Simulation summary

When Mn substituting for Sc at the Σ11 (113)[1-10] symmetric tilt grain boundary in L12 Al3Sc (0.9 solute atoms per nm²) is calculated with r²SCAN (remark: not checked against measurements), the minimum E_seg with respect to an equivalent bulk Al₃Sc site (negative if bound) is -0.65 eV.
We ran r²SCAN on Sr on Hf's site next to a vacancy of O in HfZrO4 in Pc (polar orthorhombic phase, Hf and Zr in alternate (001) planes, charge 0, on the O site with 2 Hf at 2.04 to 2.13 Å and 1 Zr at 2.17 Å) (remark: such values missed their lab check, which had only other elements) and found that its ΔEB(Hf 4f) w.r.t. perfect bulk (initial-state approx., 1 atom, 3.0 Å from defect center) is 0.01 eV, its ΔEB(Zr 3d) w.r.t. perfect bulk (initial-state approx., 1 atom, 3.0 Å from defect center) is 0.03 eV and its ΔEB(Zr 3d) w.r.t. perfect bulk (initial-state approx., 1 atom, 5.2 Å from defect center) is 0.34 eV.
We ran ωB97M-V//ωB97X-D3(BJ) on the gas-phase dissociation CoCp(PF3)⁻ → CoCp⁻ + PF3 (remark: not checked against measurements; a structure keeps a stray imaginary mode) and found that its dissociation energy (T = 0 K) is 2.14 eV.
When the reaction Ru(cyclo[C(C(CH3)2)CHCHC(CH3)CHCH])* → Ru* + cyclo[C(C(CH3)2)CHCHC(CH3)CHCH]* on Ru(10-11) is calculated with harmonic transition-state theory on r2SCAN+rVV10//rev-vdW-DF2 (remark: the same calculation in rev-vdW-DF2 missed its lab check on barriers; an adsorbate's ring lies on the surface, and has nearly left its metal), the log10(kf/s⁻¹) at 200 °C is -1.5, the log10(kf/s⁻¹) at 300 °C is 0.9 and the log10(kf/s⁻¹) at 400 °C is 2.6.